Relaxed structures from a DFT study of B substituting for Si at the coincidence interface of C54 TiSi2(001) with bcc Ta(110)

They can include metastable forms and reference structures, such as a clean host or a free molecule. Learned potentials proposed many of the starting structures, and made any amorphous part.

A slab (BSi71Ta60Ti36), relaxed in r2SCAN with the first 33 atoms held:
168
Lattice="7.1153 4.1324 0 -7.2 12.3972 0 0 0 33.49" pbc="T T F"
Ta 2.035 4.507 12.971
Ta -0.79 9.544 13.303
Ta -2.353 11.867 13.297
Ta -1.022 14.981 13.343
Ta 0.564 1.54 13.354
Ta 3.406 1.986 13.377
Ta -0.773 4.052 13.422
Ta 4.842 4.965 13.412
Ta -2.115 6.433 13.356
Ta 0.659 7.025 13.376
Ta 3.507 7.469 13.354
Ta -3.633 8.828 13.431
Ta 0.491 12.584 13.43
Ta 2.095 10.055 13.56
Ta -5.242 11.346 13.56
Si 4.44 3.232 15.46
Si -0.367 5.791 15.47
Si -2.848 10.268 15.456
Si -0.292 11.151 15.455
Si 2.057 1.671 15.593
Ti 2.036 4.512 15.587
Si -3.042 7.256 15.608
Si 2.013 7.353 15.588
Si -0.079 14.169 15.589
Si -0.278 2.968 15.663
Ti 6.833 4.409 15.73
Si 4.355 6.055 15.655
Ti -0.439 8.493 15.702
Ti 4.353 8.743 15.731
Ti -2.695 12.928 15.699
Ti 1.993 12.774 15.815
Si 1.973 9.988 16.05
Si -5.097 11.433 16.051
Ta 1.314 2.972 6.508
Ta 4.163 3.528 6.512
Ta -0.099 5.486 6.513
Ta 2.75 6.041 6.508
Ta 5.59 6.573 6.518
Ta -1.557 7.955 6.532
Ta 1.311 8.522 6.531
Ta 4.16 9.089 6.517
Ta -2.995 10.424 6.543
Ta -0.142 10.984 6.543
Ta 2.704 11.539 6.54
Ta -4.448 12.886 6.529
Ta -1.579 13.453 6.53
Ta 1.275 14.002 6.538
Ta -0.18 16.454 6.515
Ta 0.605 1.456 8.72
Ta -0.818 3.963 8.709
Ta 2.032 4.507 8.686
Ta 4.882 5.051 8.708
Ta -2.239 6.445 8.746
Ta 0.606 7.007 8.72
Ta 3.459 7.557 8.721
Ta -0.834 9.474 8.749
Ta -2.303 11.934 8.747
Ta -3.742 14.402 8.718
Ta -0.898 14.964 8.743
Ta -3.698 8.911 8.771
Ta 2.022 10.036 8.767
Ta -5.159 11.373 8.764
Ta 0.561 12.497 8.77
Ta 1.278 2.922 10.995
Ta 4.162 3.523 11.012
Ta 6.998 4.079 11.043
Ta -0.098 5.489 11.016
Ta 2.787 6.09 10.993
Ta 5.591 6.575 11.049
Ta -1.533 7.944 11.042
Ta 4.182 9.069 11.049
Ta -1.605 13.463 11.037
Ta 1.332 8.558 11.07
Ta -3.012 10.414 11.062
Ta -0.126 10.994 11.063
Ta 2.705 11.528 11.111
Ta -4.468 12.851 11.068
Ta 1.272 14.013 11.108
Si 3.287 3.852 17.744
Si 0.788 5.179 17.749
Ti -1.568 14.87 17.749
Ti 0.88 2.435 17.829
Si -1.463 3.817 17.817
Si 5.542 5.215 17.808
Ti -1.56 6.551 17.762
Ti 3.197 6.595 17.833
Si 0.842 7.946 17.821
Si -1.627 9.281 17.804
Si -1.503 12.127 17.789
Si -3.97 13.471 17.814
Si -3.902 7.965 17.904
Si -6.331 12.13 17.946
Si 0.769 13.451 17.895
Si 3.2 9.295 17.952
Ti -3.855 10.695 17.952
Ti 0.725 10.717 17.953
Si 5.645 3.851 19.944
Si -1.495 7.948 19.946
Si -1.625 13.473 19.92
Si 0.824 1.09 20.01
Ti 3.228 2.472 19.967
Si 0.895 3.862 19.956
Si -1.583 5.169 19.956
Si 3.17 5.17 19.953
Ti 0.834 6.556 19.981
Ti 5.586 6.581 19.983
Si 3.245 7.949 20.029
Si -3.962 9.306 20.03
Si 0.795 9.267 20.006
Ti -1.558 10.705 19.956
Ti 3.195 10.702 20.023
Si -3.92 12.142 19.994
Si 0.842 12.112 20.015
Ti 0.804 14.846 20.012
Si -0.296 1.801 22.118
Si 2.002 3.15 22.138
Ti -0.342 4.515 22.108
Ti 4.417 4.515 22.09
Si -2.67 5.885 22.143
Si 4.366 7.25 22.143
Ti -2.728 8.607 22.104
Ti 2.003 8.63 22.15
Si -5.099 10.03 22.11
Si -0.359 9.994 22.127
Si -2.775 11.383 22.095
Si 1.949 11.382 22.101
Ti -5.14 12.79 22.108
Ti -0.401 12.805 22.067
Si -2.737 14.175 22.087
Si -0.44 15.536 22.097
Si 2.062 5.884 22.152
Si -0.386 7.242 22.162
Si -0.283 11.43 24.105
Si 4.421 3.107 24.218
Ti 6.86 4.509 24.245
Si -0.294 5.863 24.241
Si 4.448 5.871 24.237
Si -2.964 7.23 24.214
Si -2.808 9.974 24.172
Si -5.092 11.389 24.23
Ti 1.988 12.782 24.242
Si -0.301 14.169 24.226
Si 2.136 1.763 24.257
Si -0.341 3.151 24.275
Si 1.962 7.24 24.295
Si 2.014 10.1 24.264
Ti -2.682 12.755 24.252
Ti 2.022 4.524 24.403
Ti 4.308 8.619 24.361
Ti -0.348 8.674 24.362
B -1.581 10.832 25.516
Si -1.845 6.435 26.051
Si 5.586 5.179 26.332
Si 2.121 8.804 26.305
Ti -3.82 10.69 26.337
Ti -1.468 14.881 26.328
Ti 0.843 2.335 26.395
Si -1.424 3.643 26.382
Si 3.496 3.701 26.448
Ti 3.308 6.495 26.396
Ti 0.589 6.749 26.399
Ti 0.653 10.866 26.361
Si -6.127 11.995 26.365
Si -3.939 13.454 26.385
Si 0.812 13.601 26.401
Si -4.349 8.156 26.743
Si -1.827 12.369 26.808
Si 1.588 4.648 27.223

A slab (BSi71Ta60Ti36), relaxed in r2SCAN with the first 33 atoms held:
168
Lattice="7.1153 4.1324 0 -7.2 12.3972 0 0 0 33.49" pbc="T T F"
Ta 2.035 4.507 12.971
Ta -0.79 9.544 13.303
Ta -2.353 11.867 13.297
Ta -1.022 14.981 13.343
Ta 0.564 1.54 13.354
Ta 3.406 1.986 13.377
Ta -0.773 4.052 13.422
Ta 4.842 4.965 13.412
Ta -2.115 6.433 13.356
Ta 0.659 7.025 13.376
Ta 3.507 7.469 13.354
Ta -3.633 8.828 13.431
Ta 0.491 12.584 13.43
Ta 2.095 10.055 13.56
Ta -5.242 11.346 13.56
Si 4.44 3.232 15.46
Si -0.367 5.791 15.47
Si -2.848 10.268 15.456
Si -0.292 11.151 15.455
Si 2.057 1.671 15.593
Ti 2.036 4.512 15.587
Si -3.042 7.256 15.608
Si 2.013 7.353 15.588
Si -0.079 14.169 15.589
Si -0.278 2.968 15.663
Ti 6.833 4.409 15.73
Si 4.355 6.055 15.655
Ti -0.439 8.493 15.702
Ti 4.353 8.743 15.731
Ti -2.695 12.928 15.699
Ti 1.993 12.774 15.815
Si 1.973 9.988 16.05
Si -5.097 11.433 16.051
Ta 1.314 2.973 6.508
Ta 4.163 3.528 6.511
Ta -0.099 5.486 6.513
Ta 2.75 6.041 6.508
Ta 5.59 6.573 6.518
Ta -1.557 7.955 6.532
Ta 1.311 8.522 6.531
Ta 4.16 9.089 6.517
Ta -2.995 10.424 6.543
Ta -0.142 10.984 6.543
Ta 2.704 11.54 6.54
Ta -4.448 12.887 6.529
Ta -1.58 13.453 6.53
Ta 1.274 14.002 6.538
Ta -0.18 16.454 6.515
Ta 0.605 1.456 8.72
Ta -0.818 3.963 8.709
Ta 2.032 4.507 8.686
Ta 4.882 5.051 8.707
Ta -2.239 6.445 8.747
Ta 0.606 7.007 8.72
Ta 3.459 7.557 8.721
Ta -0.834 9.474 8.749
Ta -2.303 11.934 8.747
Ta -3.742 14.402 8.717
Ta -0.898 14.964 8.742
Ta -3.698 8.912 8.771
Ta 2.022 10.036 8.766
Ta -5.159 11.373 8.764
Ta 0.561 12.497 8.77
Ta 1.279 2.923 10.995
Ta 4.163 3.523 11.012
Ta 6.998 4.078 11.043
Ta -0.098 5.489 11.017
Ta 2.787 6.091 10.993
Ta 5.591 6.575 11.049
Ta -1.533 7.945 11.043
Ta 4.182 9.068 11.049
Ta -1.605 13.463 11.036
Ta 1.332 8.559 11.07
Ta -3.013 10.414 11.061
Ta -0.126 10.994 11.063
Ta 2.705 11.528 11.111
Ta -4.469 12.851 11.068
Ta 1.272 14.013 11.108
Si 3.284 3.844 17.747
Si 0.787 5.171 17.741
Ti -1.569 14.87 17.745
Ti 0.877 2.43 17.832
Si -1.468 3.813 17.814
Si 5.541 5.214 17.805
Ti -1.56 6.55 17.76
Ti 3.192 6.593 17.833
Si 0.838 7.949 17.81
Si -1.627 9.287 17.802
Si -1.496 12.136 17.785
Si -3.973 13.469 17.821
Si -3.9 7.971 17.909
Ti 0.726 10.724 17.946
Si 0.768 13.458 17.896
Si 3.2 9.299 17.953
Ti -3.854 10.7 17.963
Si -6.331 12.125 17.952
Si 5.634 3.847 19.937
Si -1.591 5.165 19.948
Si 3.17 5.163 19.949
Si -1.508 7.957 19.941
Ti -1.568 10.719 19.947
Si -1.63 13.477 19.916
Si 0.832 1.085 20.016
Ti 3.231 2.467 19.979
Si 0.889 3.855 19.951
Ti 0.831 6.549 19.954
Ti 5.58 6.576 19.98
Si 3.233 7.954 20.029
Si 0.798 9.266 19.988
Ti 3.187 10.707 20.026
Si 0.851 12.12 20.005
Si -3.907 12.152 20.014
Ti 0.827 14.843 20.027
Si -3.96 9.301 20.059
Si -0.342 10.016 22.039
Si -0.31 1.789 22.11
Si 1.995 3.145 22.131
Ti -0.361 4.504 22.107
Ti 4.408 4.507 22.098
Si -2.683 5.867 22.125
Si 2.058 5.883 22.127
Si -0.407 7.207 22.099
Si 4.345 7.226 22.143
Ti -2.712 8.628 22.147
Si -2.767 11.398 22.144
Si 1.951 11.442 22.122
Ti -5.149 12.766 22.135
Ti -0.386 12.81 22.051
Si -2.73 14.144 22.129
Si -0.46 15.538 22.056
Ti 1.994 8.654 22.164
Si -5.044 10.06 22.179
Si -0.274 11.441 24.059
Si 4.369 3.105 24.237
Ti 6.83 4.48 24.22
Si -0.321 5.86 24.223
Si -2.914 7.179 24.246
Ti -0.328 8.628 24.207
Si -0.297 14.194 24.166
Si 2.111 1.773 24.254
Si -0.36 3.13 24.268
Si 4.45 5.846 24.285
Si 1.932 7.203 24.283
Ti 4.237 8.596 24.346
Si -2.6 10.034 24.275
Si 1.979 10.188 24.291
Si -5.125 11.425 24.349
Ti 2.002 4.524 24.369
Ti -5.037 8.687 24.374
Ti -2.623 12.75 24.381
B -0.568 12.78 25.835
Si -1.888 5.937 26.111
Si -2.236 8.434 26.246
Si 1.955 8.831 26.215
Ti -0.663 10.444 26.214
Ti -1.527 14.833 26.333
Ti 0.835 2.348 26.387
Si -1.522 3.452 26.387
Si 5.617 5.06 26.397
Ti 3.207 6.474 26.408
Ti 0.349 6.963 26.377
Ti -3.817 10.645 26.395
Si -6.332 12.135 26.448
Si -4.024 13.513 26.413
Si 3.368 3.74 26.484
Si 0.974 13.855 26.602
Si 1.379 4.729 27.086
Si -2.09 12.399 27.188

A slab (Si72Ta60Ti36), relaxed in r2SCAN with the first 33 atoms held:
168
Lattice="7.1153 4.1324 0 -7.2 12.3972 0 0 0 33.49" pbc="T T F"
Ta 2.035 4.507 12.971
Ta -0.79 9.544 13.303
Ta -2.353 11.867 13.297
Ta -1.022 14.981 13.343
Ta 0.564 1.54 13.354
Ta 3.406 1.986 13.377
Ta -0.773 4.052 13.422
Ta 4.842 4.965 13.412
Ta -2.115 6.433 13.356
Ta 0.659 7.025 13.376
Ta 3.507 7.469 13.354
Ta -3.633 8.828 13.431
Ta 0.491 12.584 13.43
Ta 2.095 10.055 13.56
Ta -5.242 11.346 13.56
Si 4.44 3.232 15.46
Si -0.367 5.791 15.47
Si -2.848 10.268 15.456
Si -0.292 11.151 15.455
Si 2.057 1.671 15.593
Ti 2.036 4.512 15.587
Si -3.042 7.256 15.608
Si 2.013 7.353 15.588
Si -0.079 14.169 15.589
Si -0.278 2.968 15.663
Ti 6.833 4.409 15.73
Si 4.355 6.055 15.655
Ti -0.439 8.493 15.702
Ti 4.353 8.743 15.731
Ti -2.695 12.928 15.699
Ti 1.993 12.774 15.815
Si 1.973 9.988 16.05
Si -5.097 11.433 16.051
Ta 1.314 2.972 6.507
Ta 4.163 3.527 6.511
Ta -0.099 5.486 6.513
Ta 2.75 6.041 6.508
Ta 5.59 6.573 6.518
Ta -1.557 7.955 6.532
Ta 1.311 8.522 6.531
Ta 4.16 9.088 6.517
Ta -2.995 10.424 6.543
Ta -0.142 10.983 6.543
Ta 2.704 11.539 6.54
Ta -4.448 12.887 6.529
Ta -1.579 13.453 6.53
Ta 1.275 14.002 6.538
Ta -0.18 16.454 6.515
Ta 0.605 1.456 8.72
Ta -0.818 3.963 8.709
Ta 2.032 4.506 8.686
Ta 4.882 5.051 8.707
Ta -2.239 6.445 8.746
Ta 0.606 7.007 8.72
Ta 3.459 7.557 8.721
Ta -0.834 9.474 8.749
Ta -2.303 11.934 8.747
Ta -3.742 14.402 8.717
Ta -0.898 14.964 8.742
Ta -3.698 8.911 8.771
Ta 2.022 10.036 8.766
Ta -5.159 11.373 8.764
Ta 0.561 12.497 8.77
Ta 1.278 2.922 10.995
Ta 4.162 3.523 11.012
Ta 6.998 4.079 11.043
Ta -0.098 5.489 11.016
Ta 2.787 6.09 10.993
Ta 5.591 6.574 11.049
Ta -1.533 7.944 11.043
Ta 4.183 9.068 11.049
Ta -1.605 13.462 11.036
Ta 1.332 8.558 11.07
Ta -3.012 10.414 11.061
Ta -0.126 10.993 11.062
Ta 2.705 11.528 11.111
Ta -4.469 12.851 11.068
Ta 1.272 14.013 11.108
Si 3.286 3.852 17.742
Si 0.791 5.179 17.743
Ti 0.881 2.434 17.833
Si -1.466 3.817 17.815
Si 5.543 5.214 17.808
Ti -1.558 6.552 17.763
Ti 3.196 6.596 17.831
Si 0.838 7.955 17.815
Si -1.628 9.284 17.809
Si -1.504 12.128 17.796
Si -3.968 13.464 17.815
Ti -1.57 14.868 17.751
Si -3.9 7.97 17.906
Si -6.333 12.124 17.946
Si 0.768 13.449 17.896
Si 3.203 9.301 17.951
Ti -3.856 10.693 17.954
Ti 0.725 10.724 17.951
Si 5.645 3.849 19.942
Si 3.173 5.168 19.948
Si -1.501 7.951 19.949
Si -1.616 13.471 19.931
Si 0.833 1.085 20.007
Ti 3.228 2.47 19.956
Si 0.89 3.865 19.956
Si -1.582 5.171 19.96
Ti 0.84 6.559 19.962
Ti 5.587 6.581 19.977
Si 3.247 7.953 20.02
Si -3.962 9.303 20.042
Si 0.791 9.275 20.001
Ti -1.561 10.71 19.968
Ti 3.195 10.705 20.023
Si -3.914 12.139 20.003
Si 0.839 12.113 20.022
Ti 0.81 14.842 20.015
Si -0.299 1.788 22.099
Si 2.005 3.154 22.116
Ti -0.34 4.526 22.122
Ti 4.42 4.517 22.09
Si -2.67 5.899 22.14
Si 2.075 5.908 22.129
Si -0.387 7.233 22.127
Si 4.369 7.247 22.142
Ti -2.723 8.623 22.129
Ti 2.007 8.632 22.134
Si -5.083 10.038 22.129
Si -0.346 10.018 22.103
Si -2.792 11.384 22.105
Si 1.957 11.402 22.102
Ti -5.15 12.782 22.118
Ti -0.397 12.786 22.095
Si -2.741 14.176 22.082
Si -0.445 15.509 22.086
Si -0.321 3.123 24.247
Si 4.375 3.111 24.221
Ti 6.82 4.484 24.203
Si -2.93 7.254 24.247
Si 2.054 10.091 24.223
Si -0.391 11.397 24.217
Ti -2.754 12.788 24.242
Ti 1.994 12.781 24.244
Si -0.328 14.169 24.23
Si 2.086 1.778 24.252
Ti 2.027 4.543 24.344
Si -0.264 5.911 24.263
Si 4.472 5.872 24.253
Si 2 7.249 24.294
Ti 4.363 8.621 24.345
Ti -0.291 8.674 24.263
Si -2.7 10.01 24.277
Si -5.157 11.384 24.274
Si -1.835 6.259 26.087
Si -1.452 3.495 26.349
Si 2.456 8.848 26.268
Si -1.457 12.046 26.312
Ti -1.6 14.762 26.339
Ti 0.826 2.341 26.404
Si 3.315 3.683 26.447
Si 5.627 5.03 26.375
Ti 3.289 6.416 26.406
Ti 0.504 7.129 26.402
Si -1.588 9.452 26.421
Ti -3.902 10.702 26.392
Ti 0.789 10.737 26.375
Si -6.344 12.018 26.383
Si -4.047 13.462 26.356
Si 0.788 13.49 26.408
Si -4.217 8.121 26.621
Si 1.328 4.76 27.008

A slab (BSi71Ta60Ti36), relaxed in r2SCAN with the first 33 atoms held:
168
Lattice="7.1153 4.1324 0 -7.2 12.3972 0 0 0 33.49" pbc="T T F"
Ta 2.035 4.507 12.971
Ta -0.79 9.544 13.303
Ta -2.353 11.867 13.297
Ta -1.022 14.981 13.343
Ta 0.564 1.54 13.354
Ta 3.406 1.986 13.377
Ta -0.773 4.052 13.422
Ta 4.842 4.965 13.412
Ta -2.115 6.433 13.356
Ta 0.659 7.025 13.376
Ta 3.507 7.469 13.354
Ta -3.633 8.828 13.431
Ta 0.491 12.584 13.43
Ta 2.095 10.055 13.56
Ta -5.242 11.346 13.56
Si 4.44 3.232 15.46
Si -0.367 5.791 15.47
Si -2.848 10.268 15.456
Si -0.292 11.151 15.455
Si 2.057 1.671 15.593
Ti 2.036 4.512 15.587
Si -3.042 7.256 15.608
Si 2.013 7.353 15.588
Si -0.079 14.169 15.589
Si -0.278 2.968 15.663
Ti 6.833 4.409 15.73
Si 4.355 6.055 15.655
Ti -0.439 8.493 15.702
Ti 4.353 8.743 15.731
Ti -2.695 12.928 15.699
Ti 1.993 12.774 15.815
Si 1.973 9.988 16.05
Si -5.097 11.433 16.051
B 0.556 12.494 5.985
Ta 1.3 3.014 6.506
Ta 4.136 3.546 6.493
Ta 6.949 4.193 6.503
Ta -0.096 5.442 6.515
Ta 2.751 6.028 6.511
Ta 5.588 6.587 6.518
Ta -1.578 7.884 6.519
Ta 1.361 8.374 6.524
Ta 4.17 9.065 6.499
Ta -5.697 10.257 6.476
Ta -2.993 10.428 6.52
Ta -0.286 10.59 6.478
Ta 2.59 11.565 6.514
Ta -4.437 12.962 6.51
Ta -1.475 13.428 6.506
Ta 0.557 12.498 8.628
Ta 0.614 1.494 8.741
Ta -0.826 3.962 8.734
Ta 2.034 4.503 8.71
Ta 4.881 5.052 8.716
Ta -2.277 6.429 8.733
Ta 0.591 6.968 8.749
Ta 3.455 7.556 8.734
Ta 1.985 10.002 8.738
Ta -2.277 11.926 8.728
Ta -3.711 14.415 8.704
Ta -0.871 14.995 8.713
Ta -3.729 8.921 8.752
Ta -0.881 9.392 8.819
Ta -5.118 11.455 8.833
Ta 1.28 2.925 11.007
Ta 4.172 3.517 11.016
Ta 7.004 4.076 11.042
Ta -0.102 5.482 11.03
Ta 2.788 6.086 11.002
Ta -1.553 7.935 11.048
Ta -0.124 11.003 11.043
Ta -1.575 13.455 11.013
Ta 5.589 6.577 11.057
Ta 1.323 8.559 11.07
Ta 4.171 9.073 11.052
Ta -3.015 10.413 11.057
Ta 2.679 11.533 11.091
Ta -4.449 12.866 11.074
Ta 1.266 14.002 11.092
Si 3.284 3.849 17.74
Si 0.79 5.176 17.739
Ti 0.877 2.43 17.837
Si -1.469 3.81 17.814
Si 5.54 5.206 17.815
Ti -1.558 6.553 17.76
Ti 3.194 6.595 17.825
Si 0.84 7.96 17.813
Si -1.628 9.289 17.802
Si -1.502 12.131 17.797
Si -3.971 13.463 17.817
Ti -1.571 14.867 17.751
Si -3.896 7.979 17.91
Si 3.204 9.303 17.95
Si 0.766 13.455 17.901
Ti -3.854 10.696 17.956
Ti 0.728 10.729 17.951
Si -6.329 12.12 17.953
Si 5.654 3.841 19.948
Si 3.171 5.164 19.939
Ti 0.842 6.558 19.949
Si -1.504 7.954 19.937
Si -1.62 13.473 19.936
Si 0.825 1.08 20.022
Ti 3.227 2.47 19.959
Si 0.891 3.862 19.965
Si -1.575 5.17 19.952
Ti 5.593 6.574 19.985
Si 3.247 7.947 20.012
Si -3.975 9.311 20.048
Si 0.787 9.278 19.996
Ti -1.562 10.711 19.962
Ti 3.185 10.71 20.024
Si -3.912 12.139 20.01
Si 0.843 12.119 20.026
Ti 0.81 14.843 20.036
Si -0.305 1.767 22.148
Si 1.994 3.133 22.125
Ti -0.351 4.521 22.132
Ti 4.41 4.509 22.079
Si -2.668 5.882 22.098
Si 2.065 5.898 22.116
Si -0.381 7.234 22.101
Si 4.366 7.234 22.13
Ti -2.71 8.627 22.115
Ti 2.008 8.633 22.119
Si -0.336 10.046 22.095
Si -2.78 11.38 22.107
Si 1.966 11.429 22.131
Ti -5.147 12.787 22.128
Ti -0.396 12.782 22.096
Si -2.745 14.183 22.088
Si -0.428 15.519 22.138
Si -5.095 10.041 22.177
Si 4.356 3.141 24.207
Si 4.46 5.856 24.236
Si -2.902 7.239 24.192
Ti -0.254 8.682 24.215
Si -2.659 9.985 24.237
Si 2.061 10.09 24.212
Si -0.44 14.107 24.201
Si 2.072 1.752 24.314
Si -0.355 3.131 24.277
Ti 1.994 4.541 24.33
Ti 6.84 4.464 24.302
Si -0.285 5.938 24.25
Si 2.006 7.251 24.27
Ti 4.357 8.622 24.311
Si -0.366 11.431 24.266
Si -5.043 11.458 24.265
Ti -2.749 12.787 24.255
Ti 2.005 12.792 24.324
Si -1.887 6.252 26.129
Si 0.815 14.765 26.078
Si 2.47 8.842 26.241
Si 5.488 5.082 26.321
Ti -1.693 14.744 26.323
Ti 0.797 2.367 26.411
Si -1.507 3.559 26.358
Si 3.289 3.681 26.425
Ti 3.248 6.408 26.387
Ti 0.476 7.169 26.37
Si -3.808 7.927 26.423
Si -1.507 9.398 26.368
Ti -3.788 10.632 26.358
Ti 0.829 10.736 26.377
Si -1.415 12.091 26.353
Si -4.097 13.374 26.399
Si 1.285 4.767 26.96

A slab (BSi71Ta60Ti36), relaxed in r2SCAN with the first 33 atoms held:
168
Lattice="7.1153 4.1324 0 -7.2 12.3972 0 0 0 33.49" pbc="T T F"
Ta 2.035 4.507 12.971
Ta -0.79 9.544 13.303
Ta -2.353 11.867 13.297
Ta -1.022 14.981 13.343
Ta 0.564 1.54 13.354
Ta 3.406 1.986 13.377
Ta -0.773 4.052 13.422
Ta 4.842 4.965 13.412
Ta -2.115 6.433 13.356
Ta 0.659 7.025 13.376
Ta 3.507 7.469 13.354
Ta -3.633 8.828 13.431
Ta 0.491 12.584 13.43
Ta 2.095 10.055 13.56
Ta -5.242 11.346 13.56
Si 4.44 3.232 15.46
Si -0.367 5.791 15.47
Si -2.848 10.268 15.456
Si -0.292 11.151 15.455
Si 2.057 1.671 15.593
Ti 2.036 4.512 15.587
Si -3.042 7.256 15.608
Si 2.013 7.353 15.588
Si -0.079 14.169 15.589
Si -0.278 2.968 15.663
Ti 6.833 4.409 15.73
Si 4.355 6.055 15.655
Ti -0.439 8.493 15.702
Ti 4.353 8.743 15.731
Ti -2.695 12.928 15.699
Ti 1.993 12.774 15.815
Si 1.973 9.988 16.05
Si -5.097 11.433 16.051
B 2.032 4.507 5.942
Ta 1.177 2.6 6.436
Ta 2.889 6.413 6.437
Ta 4.055 3.557 6.469
Ta 0.009 5.456 6.471
Ta 5.59 6.574 6.495
Ta -1.56 7.98 6.522
Ta 1.269 8.663 6.522
Ta 4.168 9.145 6.503
Ta -2.994 10.41 6.546
Ta -0.143 10.997 6.546
Ta 2.703 11.578 6.544
Ta -4.406 12.745 6.521
Ta -1.577 13.427 6.521
Ta 1.275 13.962 6.543
Ta -0.189 16.398 6.501
Ta 2.033 4.507 8.534
Ta -0.787 3.952 8.69
Ta 4.853 5.061 8.687
Ta -2.201 6.458 8.731
Ta 0.644 7.039 8.687
Ta -3.78 14.37 8.685
Ta -0.936 14.951 8.728
Ta 0.56 1.377 8.787
Ta 3.505 7.636 8.788
Ta -3.691 8.911 8.796
Ta -0.827 9.477 8.765
Ta 2.039 10.072 8.796
Ta -5.176 11.336 8.793
Ta -2.311 11.931 8.763
Ta 0.554 12.497 8.795
Ta 1.284 2.933 10.979
Ta 4.134 3.524 10.988
Ta 6.977 4.068 11.05
Ta -0.069 5.488 10.992
Ta 2.782 6.08 10.977
Ta 5.591 6.575 11.049
Ta -1.519 7.939 11.046
Ta -1.619 13.467 11.04
Ta 1.342 8.556 11.072
Ta 4.204 9.079 11.054
Ta -3.014 10.41 11.073
Ta -0.124 10.997 11.074
Ta 2.71 11.533 11.124
Ta -4.478 12.852 11.071
Ta 1.267 14.008 11.122
Si 3.284 3.848 17.74
Si 0.79 5.174 17.74
Ti 0.877 2.429 17.837
Si -1.47 3.808 17.815
Si 5.54 5.206 17.815
Ti -1.558 6.552 17.76
Ti 3.193 6.594 17.823
Si 0.839 7.96 17.812
Si -1.628 9.288 17.802
Si -1.502 12.131 17.797
Si -3.971 13.462 17.817
Ti -1.571 14.867 17.752
Si -3.895 7.978 17.909
Si 3.205 9.303 17.95
Si 0.766 13.454 17.901
Ti -3.854 10.695 17.955
Ti 0.728 10.728 17.951
Si -6.329 12.12 17.953
Si 5.654 3.84 19.948
Si 3.171 5.164 19.939
Ti 0.842 6.557 19.949
Si -1.504 7.953 19.937
Si -1.619 13.472 19.936
Si 0.825 1.079 20.022
Ti 3.227 2.47 19.959
Si 0.891 3.862 19.965
Si -1.575 5.169 19.952
Ti 5.593 6.573 19.986
Si 3.248 7.947 20.011
Si -3.975 9.311 20.048
Si 0.787 9.277 19.995
Ti -1.561 10.711 19.963
Ti 3.185 10.71 20.024
Si -3.912 12.138 20.009
Si 0.843 12.119 20.025
Ti 0.81 14.842 20.036
Si -0.305 1.766 22.148
Si 1.994 3.132 22.125
Ti -0.351 4.52 22.132
Ti 4.41 4.508 22.079
Si -2.668 5.881 22.098
Si 2.065 5.897 22.116
Si -0.381 7.233 22.101
Si 4.366 7.233 22.13
Ti -2.711 8.626 22.114
Ti 2.008 8.632 22.119
Si -0.336 10.044 22.095
Si -2.781 11.379 22.107
Si 1.966 11.428 22.131
Ti -5.147 12.786 22.127
Ti -0.397 12.781 22.096
Si -2.745 14.182 22.088
Si -0.428 15.518 22.138
Si -5.096 10.04 22.177
Si 4.355 3.14 24.207
Si 4.46 5.854 24.235
Si -2.902 7.239 24.192
Ti -0.255 8.681 24.214
Si -2.659 9.983 24.236
Si 2.061 10.089 24.212
Si -0.439 14.106 24.2
Si 2.071 1.751 24.313
Si -0.355 3.131 24.276
Ti 1.994 4.54 24.329
Ti 6.839 4.463 24.302
Si -0.286 5.936 24.25
Si 2.005 7.25 24.27
Ti 4.355 8.62 24.311
Si -0.365 11.429 24.265
Si -5.043 11.457 24.264
Ti -2.748 12.786 24.255
Ti 2.005 12.791 24.323
Si -1.887 6.25 26.129
Si 0.816 14.763 26.077
Si 2.47 8.841 26.24
Si 5.487 5.081 26.321
Ti -1.693 14.743 26.322
Ti 0.796 2.365 26.411
Si -1.508 3.558 26.357
Si 3.286 3.679 26.424
Ti 3.246 6.405 26.387
Ti 0.475 7.168 26.37
Si -3.809 7.926 26.423
Si -1.507 9.398 26.367
Ti -3.787 10.631 26.358
Ti 0.83 10.734 26.377
Si -1.413 12.09 26.352
Si -4.098 13.374 26.399
Si 1.281 4.766 26.957
